Simulation summary

Compound  System  Theory  Remark  X-ray absorption onset E_onset at the O K edge (0.25 Mb criterion) [eV]  E_centroid (O K-edge XAS, 528–548 eV) [eV]  Location of the 1st of 3 maxima in the O K-edge absorption cross-section [eV]  Photon energy of O K-edge absorption peak 2 of 3 [eV]  O K-edge absorption peak energy (3rd of 3 peaks) [eV]
low-density a-InGaZnO4 (ρ = 4.75 g/cm³)  O atom (neighbours Zn at 1.97 Å (which has 4 O), In at 2.03 Å (4 O), In at 2.15 Å (6 O)), pristine, quenched model 3, 1 eV broadening, energies calibrated against the measured ZnO peak  r²SCAN with a full core hole  such values missed their lab check; a learned potential made the glass  530.63  538.04  533.0  534.9  542.7
amorphous Ga2O3  O atom (neighbours Ga at 1.84 Å (which has 4 O), Ga at 1.86 Å (4 O), Ga at 2.03 Å (5 O)), pristine, quenched model 1, 1 eV broadening, energies calibrated against the measured ZnO peak  LAK with a full core hole on r²SCAN geometries  such values missed their lab check; a learned potential made the glass  532.69  538.83  534.2  540.0  546.0